DFT (r2SCAN) gives InGa4PN3Sb (space group Cm) a mixing energy relative to InGa<sub>4</sub>P<sub>4</sub>Sb and InGa<sub>4</sub>N<sub>4</sub>Sb in the Cm structure of 73.46 meV atom⁻¹.